r2SCAN run on YInSc₄N₆ in C2/m, monoclinic finished: mean distance from the Y site to its 6 nearest neighbours = 2.351 Å
r2SCAN run on Y₂InSc₂N₅ in C2/m, monoclinic finished: mean distance from the Y site to its 6 nearest neighbours = 2.386 Å
r2SCAN run on YCuSrSe₃ in P2₁/m, monoclinic finished: mean distance from the Y site to its 6 nearest neighbours = 2.861 Å
HSE06+D3 run on ordered YBr₂I₀.₅Cl₀.₅ in Cm, monoclinic finished: mean distance from the Y site to its 6 nearest neighbours = 2.807 Å
r2SCAN run on YAlO3 in P21/m finished: mean distance from the Y site to its 6 nearest neighbours = 2.275 Å
r2SCAN run on YInSc₂N₄ in P2/m, monoclinic finished: mean distance from the Y site to its 6 nearest neighbours = 2.376 Å
HSE06 run on GaY₄N₅ in C2/m, monoclinic finished: mean distance from the Y site to its 6 nearest neighbours = 2.404 Å